DFT results

4H-Ge (uniaxially strained by -2.4% along [11-20]) was studied in PET-OMat-S (machine-learned potential) (remark: without LO-TO splitting), where its highest phonon wavenumber at q = 0 (without LO–TO splitting) equals 284 cm-1. Experiment gives unstrained Ge (diamond, Fd-3m) a highest zone-centre phonon of 300.7 cm⁻¹ (single crystal, 298 K, Raman scattering).

Within r²SCAN, Ag3AlGa2O6 [C2/m, no. 12] (uniaxially strained by +1% along [001]) is found to have an E_strain of 0.581 meV atom⁻¹ and a uniaxial stress σ (positive in tension) of 1.639 GPa.

Mg6LaTi [P4/mmm, no. 123] was studied in PET-OMat-S (machine-learned potential) (remark: not the ground state), where its lowest zone-centre optic mode frequency (negative when imaginary) equals 40.55 cm-1.

Within HSE06, Cd5ZnSe2Te4 [P3m1, no. 156] is found to have a volume per atom of 32 A^3/atom.